DFT results

CsNiCl3 (P63/mmc) by PBE => largest spin moment on one atom 1.457 μB [experimental value: ordered moment 1 μB (hexagonal, for Ni, 1.6 K)]
CeTh$_{2}$O$_{6}$ (0 0 1) surface (Immm), 17.5 Å film by PBEsol => ionization potential 4.51 eV
In, (001)-oriented film, about 14 Å thick, with Au for the outermost In by PBE => mean distance to the nearest neighbour 3.038 Å, height between the outermost atoms 10.21 Å, distance from a replaced site to the nearest atom of the rest of the film 2.838 Å
ordered TiGe$_{0.5}$Si$_{1.5}$ (C2), neutral silicon vacancy (next to 2 Ge, 3 Si and 5 Ti), 36-atom cell, from the pure elements by PBEsol => formation energy 2.49 eV
ilmenite-type MgGeO$_{3}$ (0001) surface (R-3), 4.6 Å film by PBE+rVV10L => electron affinity 1.85 eV
TiCrAgS$_{4}$ (Imma) by BLYP => magnetic moment 0.42 μB/atom
GaInTe$_{5}$ (1 0 0) surface (I-4), 15.9 Å film by r2SCAN => surface energy 0.19 J/m2
Ta3SbN4O4 (Cm) by r2SCAN => hole mass (harmonic mean over directions) 1.157 m_e
ordered Ge$_{0.75}$Si$_{0.25}$ (P3m1), neutral germanium vacancy (site 5 of 6), 32-atom cell by PBE => mean outward shift of the defect site's first shell of neighbours -0.211 Å, largest shift of a host atom 0.327 Å
AgLu (Pm-3m), nickel-on-silver substitution, 1 in 16 by PBE => lattice constant a 3.544 Å, mean distance from the doped site to its 8 nearest neighbours 2.965 Å, change in volume per atom -1.272 %
GaAl2N3 (P-3m1), neutral N interstitial, 24-atom cell, from the pure elements by PBEsol => formation energy 4.86 eV
VLi$_{2}$O$_{2}$F (1 1 0) surface (C2/m), 7.9 Å film by PET-OMAD-S (machine-learned potential) => surface energy 1.17 J/m2
MoSiC$_{2}$ (R3m), neutral silicon vacancy, 28-atom cell by PBEsol (remark: doubtful: the average over energy may be far from the value at the Fermi level itself, and can even change the other way) => density of states within about 0.4 eV of the Fermi level 0.417 states/eV per atom
TaW (Cmmm), (100) surface, 9.7 Å film by PBEsol (remark: doubtful: it includes the strain energy of another functional's geometry) => surface energy 3.75 J/m2
ordered LiGa$_{0.5}$Al$_{0.5}$O$_{2}$ (0 1 0) surface (C2/m), 4.3 Å film by PBEsol => ionization potential 5.37 eV
brucite MgH$_{2}$O$_{2}$, free-standing 2D crystal, 1 layer by PBE0@PBE => theoretical band gap 5.64 eV
CoFeB$_{2}$ (0 1 0) surface (Pmc2$_{1}$), 3.9 Å film by PBEsol => mean distance to the nearest neighbour 1.857 Å, distance between the film's outermost nuclei 2.780 Å, shortest distance between two atoms 1.690 Å
NbC (P6$_{3}$/mmc), neutral oxygen at an interstitial site, 36-atom cell by r2SCAN => density of states within about 0.4 eV of the Fermi level 0.365 states/eV per atom
beta-Co, substitutional iron impurity, 1 in 27 by PBEsol => lattice constant a 3.473 Å, mean distance from the doped site to its 12 nearest neighbours 2.469 Å, change in volume per atom 0.318 %
WMoO6 (Pmc21), sheet, 2 layers by rev-vdW-DF2 (remark: doubtful) => electron affinity 8.37 eV
Cu$_{2}$Ru$_{2}$ZrY (P3m1) by PBEsol => lattice constant a 5.156 Å, lattice constant c 8.411 Å, density 8.736 g/cm³, mean distance to the nearest neighbour 2.682 Å, mean distance from Y to its 16 nearest neighbours 3.082 Å
Cu2ClBr (Pmc21), (010) surface, 19.8 Å film by LDA => theoretical smallest direct gap 0.697 eV
ordered Ta$_{0.5}$Nb$_{0.5}$C (P-3m1), antimony-on-niobium substitution, 25% Sb by PBE => density of states within about 0.4 eV of the Fermi level 0.367 states/eV per atom
AlB$_{3}$N$_{2}$P$_{2}$ (Cm) by PBEsol+D3 (remark: doubtful: it includes the strain energy of another functional's geometry) => formation energy -0.42 eV/atom